DFT results

Task: estimate the DFT (r2SCAN) result for an O atom (bonded to 1 In, 1 Ga and 1 Zn; 2.86 Å from the defect) at an O vacancy holding one H (charge -1; as H on metal; the missing O was bonded to 2 In and 1 Zn; nearest metals In at 1.6 Å, In at 1.8 Å, Zn at 2.2 Å, Zn at 2.6 Å and In at 3.4 Å) in amorphous InGaZnO₄ with a low mass density of 5.24 g cm⁻³ (remark: such values missed their lab check; a learned potential made the glass; metals trap two of the electrons, and in HSE06 such forms are almost never as stable as charge +1).
Answer: quadrupole coupling C_Q of ¹⁷O 4.88 MHz and field-gradient asymmetry η 0.22

Task: estimate the LAK on r2SCAN geometries result for an O atom (bonded to 2 In and 2 Zn at 1.97 to 2.28 Å) (the lower in coupling of 2 such) in non-crystalline In-Zn oxide of metal composition In:Zn = 1:1 (defect-free, quenched sample 1) (remark: such values missed their lab check; a learned potential made the glass).
Answer: quadrupole coupling C_Q of ¹⁷O -1.46 MHz

Q: What does HSE06 on r2SCAN geometries give for an O atom (bonded to 1 In and 2 Ga; 3.22 Å from the defect) at interstitial H (charge +1; as a hydroxyl; nearest metals Ga at 2.3 Å, Zn at 2.5 Å, Ga at 2.5 Å, Ga at 2.5 Å and Zn at 2.8 Å) in amorphous InGaZnO_x (In/Ga/Zn molar ratio 1/4/1) (remark: such values missed their lab check; a learned potential made the glass; the sign means little, as η is near 1)?
A: The quadrupole coupling C_Q of ¹⁷O is 4.84 MHz.

Task: estimate the LAK on r2SCAN geometries result for an O atom (bonded to 1 In and 3 Zn at 1.91 to 2.17 Å) in amorphous In-Ga-Zn oxide (In:Ga:Zn = 1:1:4) (defect-free, quenched sample 2) (remark: such values missed their lab check; a learned potential made the glass).
Answer: quadrupole coupling C_Q of ¹⁷O -1.28 MHz

Q: What does r2SCAN with semicore states give for an O atom (bonded to 1 In and 3 Zn at 1.94 to 2.21 Å) in amorphous In-Zn oxide (In:Zn = 1:5) (defect-free, quenched sample 1) (remark: such values missed their lab check; a learned potential made the glass)?
A: The quadrupole coupling C_Q of ¹⁷O is -2.29 MHz.

Task: estimate the HSE06 on r2SCAN geometries result for an O atom (bonded to 2 In and 2 Zn; 2.79 Å from the defect) at interstitial H (charge -1; as a hydroxyl; nearest metals Zn at 2.4 Å, Zn at 2.5 Å, In at 2.7 Å, Zn at 2.8 Å and Zn at 3.3 Å) in amorphous InGaZnO_x (In/Ga/Zn molar ratio 1/1/2) (remark: such values missed their lab check; a learned potential made the glass; metals trap two of the electrons, and in HSE06 such forms are almost never as stable as charge +1; includes a lasting rearrangement of the glass).
Answer: quadrupole coupling C_Q of ¹⁷O 1.71 MHz

Task: estimate the LAK on r2SCAN geometries result for an O atom (bonded to 2 In and 2 Ga; 2.55 Å from the defect) at an O vacancy holding one H (charge +1; as H on metal; the missing O was bonded to 1 In and 3 Ga; nearest metals Ga at 2.0 Å, In at 2.3 Å, Ga at 2.4 Å, Ga at 2.9 Å and In at 3.6 Å) in non-crystalline In-Ga oxide of metal composition In:Ga = 1:5 (remark: such values missed their lab check; a learned potential made the glass).
Answer: quadrupole coupling C_Q of ¹⁷O -3.28 MHz

Task: estimate the LAK on r2SCAN geometries result for an O atom (bonded to 2 In and 1 Zn at 1.94 to 2.18 Å) in amorphous In-Ga-Zn oxide (In:Ga:Zn = 2:1:1) (defect-free, quenched sample 5) (remark: such values missed their lab check; a learned potential made the glass; the sign means little, as η is near 1).
Answer: quadrupole coupling C_Q of ¹⁷O 4.79 MHz

Task: estimate the LAK on r2SCAN geometries result for an O atom (of a hydroxyl; neighbours Zn at 1.94 Å (which has 4 O), In at 2.33 Å (4 O), In at 2.47 Å (7 O); H at 0.976 Å; 0.98 Å from the defect) at interstitial H (charge -1; as a hydroxyl; nearest metals Zn at 2.4 Å, Zn at 2.5 Å, In at 2.6 Å, In at 2.6 Å and In at 2.8 Å) in non-crystalline In-Zn oxide of metal composition In:Zn = 1:2 (remark: such values missed their lab check; a learned potential made the glass; it may ionize in a larger cell; metals trap two of the electrons, and in HSE06 such forms are almost never as stable as charge +1; includes a lasting rearrangement of the glass).
Answer: quadrupole coupling C_Q of ¹⁷O -5.99 MHz and field-gradient asymmetry η 0.25

Task: estimate the DFT (r2SCAN) result for an O atom (neighbours In at 2.15 Å (which has 6 O), In at 2.22 Å (6 O), In at 2.26 Å (6 O), In at 2.34 Å (5 O); 3.87 Å from the defect) at an O vacancy (charge +2; the missing O was bonded to 3 In and 1 Zn; nearest metals In at 2.5 Å, In at 2.5 Å, In at 2.6 Å, Zn at 2.7 Å and In at 3.3 Å) in amorphous InGaZnO_x (In/Ga/Zn molar ratio 10/1/1) (remark: such values missed their lab check; a learned potential made the glass).
Answer: quadrupole coupling C_Q of ¹⁷O -1.39 MHz and field-gradient asymmetry η 0.64

Task: estimate the DFT (r2SCAN) result for an O atom (bonded to 1 In, 1 Ga and 2 Zn; 3.86 Å from the defect) at interstitial H (charge -1; as a hydroxyl; nearest metals Zn at 2.3 Å, Ga at 2.3 Å, Zn at 2.6 Å, Zn at 2.7 Å and In at 2.7 Å) in amorphous InGaZnO_x (In/Ga/Zn molar ratio 4/2/3) (remark: such values missed their lab check; a learned potential made the glass; metals trap two of the electrons, and in HSE06 such forms are almost never as stable as charge +1).
Answer: quadrupole coupling C_Q of ¹⁷O 1.85 MHz and field-gradient asymmetry η 0.14

Q: What does DFT (r2SCAN) give for an O atom (bonded to 2 In and 1 Ga; 3.76 Å from the defect) at an O vacancy (charge +2; the missing O was bonded to 2 In and 1 Ga; nearest metals In at 2.2 Å, In at 2.4 Å, Ga at 2.8 Å, Ga at 3.1 Å and Ga at 3.4 Å) in non-crystalline In-Ga oxide of metal composition In:Ga = 1:1 (remark: such values missed their lab check; a learned potential made the glass; includes a lasting rearrangement of the glass)?
A: The quadrupole coupling C_Q of ¹⁷O is 5.68 MHz and the field-gradient asymmetry η is 0.53.

Q: What does LAK on r2SCAN geometries give for an O atom (bonded to 4 In; 2.77 Å from the defect) at interstitial H (charge -1; as a hydroxyl; nearest metals In at 2.5 Å, In at 2.5 Å, In at 2.8 Å, In at 3.0 Å and In at 3.1 Å) in non-crystalline In-Ga oxide of metal composition In:Ga = 3:1 (remark: such values missed their lab check; a learned potential made the glass; it may ionize in a larger cell; metals trap two of the electrons, and in HSE06 such forms are almost never as stable as charge +1; includes a lasting rearrangement of the glass)?
A: The quadrupole coupling C_Q of ¹⁷O is -2.16 MHz.

Task: estimate the DFT (r2SCAN) result for an O atom (bonded to 4 Zn; 3.74 Å from the defect) at an O vacancy (charge +2; the missing O was bonded to 4 Zn; nearest metals Zn at 2.4 Å, Zn at 2.5 Å, Zn at 2.5 Å, Zn at 2.7 Å and Zn at 3.6 Å) in non-crystalline Ga-Zn oxide of metal composition Ga:Zn = 1:5 (remark: such values missed their lab check; a learned potential made the glass).
Answer: quadrupole coupling C_Q of ¹⁷O 2.80 MHz and field-gradient asymmetry η 0.67

Q: What does HSE06 on r2SCAN geometries give for an O atom (bonded to 1 Ga and 2 Zn; 2.82 Å from the defect) at an O vacancy (charge 0; the missing O was bonded to 3 Ga; nearest metals Ga at 1.4 Å, Ga at 1.7 Å, Ga at 2.1 Å, Ga at 3.5 Å and Ga at 3.5 Å) in amorphous InGaZnO_x (In/Ga/Zn molar ratio 1/3/2) (remark: such values missed their lab check; a learned potential made the glass)?
A: The quadrupole coupling C_Q of ¹⁷O is 5.76 MHz.

Task: estimate the HSE06 on r2SCAN geometries result for an O atom (bonded to 3 Ga at 1.85 to 1.99 Å) (the lower in coupling of 2 such) in amorphous InGaZnO_x (In/Ga/Zn molar ratio 2/2/1) (defect-free, quenched sample 7) (remark: such values missed their lab check; a learned potential made the glass).
Answer: quadrupole coupling C_Q of ¹⁷O 4.51 MHz

Q: What does HSE06 on r2SCAN geometries give for an O atom (bonded to 4 In at 2.18 to 2.32 Å) in amorphous In-Ga-Zn oxide (In:Ga:Zn = 3:1:2) (defect-free, quenched sample 2) (remark: such values missed their lab check; a learned potential made the glass)?
A: The quadrupole coupling C_Q of ¹⁷O is -2.50 MHz.

Q: What does LAK on r2SCAN geometries give for an O atom (bonded to 2 In and 2 Zn; 3.32 Å from the defect) at an O vacancy (charge +2; the missing O was bonded to 3 In and 1 Ga; nearest metals In at 2.2 Å, In at 2.4 Å, Ga at 2.6 Å, In at 2.8 Å and In at 3.8 Å) in amorphous In-Ga-Zn oxide (In:Ga:Zn = 4:1:1) (remark: such values missed their lab check; a learned potential made the glass)?
A: The quadrupole coupling C_Q of ¹⁷O is 1.56 MHz.

Task: estimate the HSE06 on r2SCAN geometries result for an O atom (bonded to 2 Ga and 1 Zn at 1.84 to 2.00 Å) in amorphous InGaZnO_x (In/Ga/Zn molar ratio 1/3/6) (defect-free, quenched sample 4) (remark: such values missed their lab check; a learned potential made the glass; the sign means little, as η is near 1).
Answer: quadrupole coupling C_Q of ¹⁷O -5.71 MHz

Task: estimate the LAK on r2SCAN geometries result for an O atom (bonded to 2 In and 2 Zn; 2.92 Å from the defect) at an O vacancy holding two H (charge +2; as one H on metal and a hydroxyl; the missing O was bonded to 1 In and 3 Zn; nearest metals Zn at 1.8 Å, In at 2.0 Å, Zn at 2.4 Å, Zn at 2.4 Å and In at 3.6 Å) in amorphous InGaZnO_x (In/Ga/Zn molar ratio 5/1/6) (remark: such values missed their lab check; a learned potential made the glass; includes a lasting rearrangement of the glass; the sign means little, as η is near 1).
Answer: quadrupole coupling C_Q of ¹⁷O 1.46 MHz

Q: What does r2SCAN with semicore states give for an O atom (bonded to 4 In at 2.19 to 2.22 Å) in non-crystalline In-Zn oxide of metal composition In:Zn = 2:1 (defect-free, quenched sample 2) (remark: such values missed their lab check; a learned potential made the glass)?
A: The quadrupole coupling C_Q of ¹⁷O is -1.80 MHz.

Task: estimate the DFT (r2SCAN) result for an O atom (bonded to 2 In and 1 Ga; 3.70 Å from the defect) at interstitial H (charge -1; as a hydroxyl; nearest metals In at 2.7 Å, In at 2.7 Å, In at 2.9 Å, In at 3.0 Å and Ga at 3.0 Å) in amorphous InGaZnO_x (In/Ga/Zn molar ratio 3/1/1) (remark: such values missed their lab check; a learned potential made the glass; metals trap two of the electrons, and in HSE06 such forms are almost never as stable as charge +1).
Answer: quadrupole coupling C_Q of ¹⁷O 5.40 MHz and field-gradient asymmetry η 0.69

Q: What does DFT (r2SCAN) give for an O atom (bonded to 1 Ga and 3 Zn at 1.86 to 2.08 Å) in amorphous InGaZnO_x (In/Ga/Zn molar ratio 2/1/3) (defect-free, quenched sample 2) (remark: such values missed their lab check; a learned potential made the glass)?
A: The quadrupole coupling C_Q of ¹⁷O is 2.38 MHz and the field-gradient asymmetry η is 0.72.

Q: What does HSE06 on r2SCAN geometries give for an O atom (bonded to 3 In and 1 Zn at 1.86 to 2.23 Å) in amorphous InGaZnO_x (In/Ga/Zn molar ratio 5/1/3) (defect-free, quenched sample 1) (remark: such values missed their lab check; a learned potential made the glass)?
A: The quadrupole coupling C_Q of ¹⁷O is -1.73 MHz.

Task: estimate the HSE06 on r2SCAN geometries result for an O atom (bonded to 3 Ga; 2.93 Å from the defect) at an O vacancy holding one H (charge +1; as H on metal; the missing O was bonded to 2 Ga and 2 Zn; nearest metals Ga at 1.8 Å, Zn at 2.0 Å, Ga at 2.5 Å, Zn at 2.7 Å and Zn at 2.9 Å) in amorphous Ga-Zn oxide (Ga:Zn = 1:1) (remark: such values missed their lab check; a learned potential made the glass).
Answer: quadrupole coupling C_Q of ¹⁷O 5.50 MHz

Q: What does LAK on r2SCAN geometries give for an O atom (bonded to 3 Ga; 2.64 Å from the defect) at interstitial H (charge +1; as a hydroxyl; nearest metals Ga at 2.5 Å, Ga at 2.5 Å, In at 2.6 Å, Ga at 2.9 Å and Ga at 3.3 Å) in amorphous In-Ga-Zn oxide (In:Ga:Zn = 1:2:1) (remark: such values missed their lab check; a learned potential made the glass)?
A: The quadrupole coupling C_Q of ¹⁷O is 4.08 MHz.

Task: estimate the HSE06 on r2SCAN geometries result for an O atom (bonded to 3 Ga; 2.88 Å from the defect) at an O vacancy holding one H (charge +1; as H on metal; the missing O was bonded to 3 Ga; nearest metals Ga at 1.8 Å, Ga at 2.0 Å, Ga at 2.3 Å, Ga at 3.1 Å and Ga at 3.2 Å) in Ga₂O₃ (amorphous) (remark: such values missed their lab check; a learned potential made the glass).
Answer: quadrupole coupling C_Q of ¹⁷O 5.11 MHz